Simulation summary

Within DFT (LDA), a (11-20) slab of GaTlPAs in R3m (6.2 Å thick film) is found to have a specific surface energy of 0.7 J/m².

Within DFT (LDA), a (001) slab of Al4GeO8 in C2/m (7.6 Å thick film) (remark: doubtful: it includes the strain energy of another functional's geometry) is found to have a specific surface energy of 1.7 J/m².

Within DFT (PBE), a (101) slab of L10 FeNi (16.5 Å thick film) is found to have a specific surface energy of 2.2 J/m².

A (010) slab of WVSi4 in Cmmm (7.8 Å thick film) was studied in DFT (PBE) (remark: doubtful: it includes the strain energy of another functional's geometry), where its specific surface energy equals 2.3 J/m².

Within CHGNet 0.3.0 (machine-learned potential), the (11-20) surface of Al2CO in P-6m2 (5.1 Å film) is found to have a specific surface energy of 0.9 J/m².

The (10-10) surface of ZrTa2C3 in P-3m1 (11.0 Å film) was studied in DFT (PBE) (remark: doubtful: it includes the strain energy of another functional's geometry), where its specific surface energy equals 3.7 J/m².

A (11-20) slab of In2CTe in R3m (8.0 Å thick film) was studied in PBE+D3(BJ) (remark: doubtful: it includes the strain energy of another functional's geometry), where its specific surface energy equals 0.6 J/m².

Within LAK, a (001) slab of AlSc2N3 in Immm (4.6 Å thick film) (remark: doubtful: it includes the strain energy of another functional's geometry) is found to have a specific surface energy of 3.2 J/m².

A (110) slab of β-Sn (10.3 Å thick film) was studied in DFT (PBE) (remark: doubtful: it includes the strain energy of another functional's geometry), where its specific surface energy equals 0.5 J/m². As measured, Sn (I41/amd) has a mean surface energy of 0.68 J/m² (at the melting point).

Within r2SCAN+rVV10, the (001) surface of rock-salt PbTe in Fm-3m (9.8 Å film) (remark: doubtful: it includes the strain energy of another functional's geometry) is found to have a specific surface energy of 0.4 J/m².

Within DFT (PBE), a (001) slab of PtRu2 in Immm (8.3 Å thick film) is found to have a specific surface energy of 3.1 J/m².

A (101) slab of Re2B in I4/mcm (7.0 Å thick film) was studied in DFT (LDA), where its specific surface energy equals 3.7 J/m².

A (11-20) slab of wurtzite BN (12.8 Å thick film) was studied in DFT (LDA) (remark: doubtful: it includes the strain energy of another functional's geometry), where its specific surface energy equals 2.7 J/m².

Within revTPSS, the (11-20) surface of Mg4CdS5 in R3m (6.1 Å film) (remark: doubtful: it includes the strain energy of another functional's geometry) is found to have a specific surface energy of 0.6 J/m².

Within AM05, a (100) slab of CaBa2B2O6 in C2/m (12.6 Å thick film) (remark: doubtful: it includes the strain energy of another functional's geometry) is found to have a specific surface energy of 0.9 J/m².

A (11-20) slab of Cd2AsCl in R3m (4.4 Å thick film) was studied in PET-MAD-S 1.6 (machine-learned potential), where its specific surface energy equals 0.2 J/m².